Calculated properties

MnIrF6 [R-3] by r²SCAN → mass density 6.01 g/cm^3, decomposition energy (negative if stable) 11 meV per atom, energy of cohesion 4.13 eV atom⁻¹, DOS at the Fermi level 0.50 per eV per atom
La2MgSb4 [Pccm] by r²SCAN → mass density 6.04 g/cm^3, decomposition energy (negative if stable) 46 meV per atom, energy of cohesion 3.79 eV atom⁻¹, DOS at the Fermi level 0.27 per eV per atom
Cs2CoO3 [Cmcm] by r²SCAN+U → mass density 4.61 g/cm^3, decomposition energy (negative if stable) 19 meV per atom
Ca4NiO5 [R-3m] by r²SCAN+U → mass density 3.92 g/cm^3, decomposition energy (negative if stable) 40 meV per atom
LaIrPtSnGe [P4/nmm] by PBE → mass density 11.31 g/cm^3, decomposition energy (negative if stable) 57 meV per atom, energy of cohesion 5.58 eV atom⁻¹, DOS at the Fermi level 0.56 per eV per atom
Ce2Ni21B6 [Fm-3m] by r²SCAN → mass density 8.80 g/cm^3, decomposition energy (negative if stable) 11 meV per atom, energy of cohesion 5.24 eV atom⁻¹, DOS at the Fermi level 0.75 per eV per atom
ThNiSi [I41md] by r²SCAN → mass density 9.09 g/cm^3, decomposition energy (negative if stable) -37 meV per atom, energy of cohesion 5.92 eV atom⁻¹, DOS at the Fermi level 0.77 per eV per atom
Ba3Cr4Mn2As6 [Immm] by PBE → mass density 5.98 g/cm^3, decomposition energy (negative if stable) 6 meV per atom, energy of cohesion 3.75 eV atom⁻¹, DOS at the Fermi level 0.50 per eV per atom
PrPd2In7 [I4/mmm] by r²SCAN → mass density 8.20 g/cm^3, decomposition energy (negative if stable) -8 meV per atom, DOS at the Fermi level 0.27 per eV per atom
Ir3Si [P4/mmm] by r²SCAN → mass density 18.37 g/cm^3, decomposition energy (negative if stable) 252 meV per atom, energy of cohesion 6.68 eV atom⁻¹, DOS at the Fermi level 0.91 per eV per atom [measured: Ir3Si (SeTl type, I4/mcm): density 18.52 g/cm³]
Ba(OH)2·2H2O [Pm] by r²SCAN+rVV10 → mass density 3.40 g/cm^3, decomposition energy (negative if stable) 34 meV per atom, energy of cohesion 3.98 eV atom⁻¹
CrRh2Te4 [C2/m] by r²SCAN → mass density 7.80 g/cm^3, decomposition energy (negative if stable) 12 meV per atom, energy of cohesion 3.78 eV atom⁻¹, DOS at the Fermi level 0.33 per eV per atom